compound	space group	case	theory	calculated Eg [eV]	expt.
w-boron nitride (11-20) surface	P63mc	5.1-Å-thick slab	LDA	3.81	bulk BN (phase not stated): band gap 5.8 eV (298 K)
SnGe2SeTe2 (11-20) surface	P3m1	6.2-Å-thick slab	HSE06	0.61	-
Mg2Cd2SSeTe2	Pmm2	-	WC	1.09	-
Sn2SSe (11-20) surface	R-3m	4.2-Å-thick slab	HSE06	1.90	-